{"compound": "Zr7HfC4O", "space_group": "R3m, No. 160", "method": "LAK", "DOS within ~0.4 eV of EF [states/eV per atom]": 0.398}
{"compound": "InAu3Sb2", "space_group": "Cmcm, No. 63", "system": "-1% axial strain in the [100] direction", "method": "SCAN", "DOS within ~0.4 eV of EF [states/eV per atom]": 0.345, "energy relative to the unstrained structure [meV atom⁻¹]": 0.340, "stress along the uniaxial loading direction (positive for tension) [GPa]": -0.428}
{"compound": "Al12V", "space_group": "Im-3, No. 204", "method": "TM", "DOS within ~0.4 eV of EF [states/eV per atom]": 0.531}
{"compound": "Fe3B", "space_group": "I-42m, No. 121", "system": "(001) biaxial strain, ε = +3%", "method": "DFT-r2SCAN", "DOS within ~0.4 eV of EF [states/eV per atom]": 0.569, "spin polarisation near the Fermi level [%]": -34.75, "maximum site-projected spin moment [μ_B]": 2.534}
{"compound": "GaInPd2ScLa", "space_group": "Cm, No. 8", "method": "r2SCAN-L", "remark": "doubtful: the average over energy may be far from the value at the Fermi level itself, and can even change the other way", "DOS within ~0.4 eV of EF [states/eV per atom]": 0.709}
{"compound": "W3TaSe8", "space_group": "P-6m2, No. 187", "system": "(0001)-plane biaxial strain: +1.6%, cell clamped out of plane", "method": "GFN1-xTB (tight binding)", "DOS within ~0.4 eV of EF [states/eV per atom]": 0.301, "energy relative to the unstrained structure [meV atom⁻¹]": 5.488, "mean in-plane stress (negative in compression) [GPa]": 2.919}
{"compound": "WZr2Hf3N6", "space_group": "P3m1, No. 156", "method": "SOGGA11", "DOS within ~0.4 eV of EF [states/eV per atom]": 0.357}
{"compound": "NbVPt2", "space_group": "P4/mmm", "method": "HLE17", "DOS within ~0.4 eV of EF [states/eV per atom]": 0.928}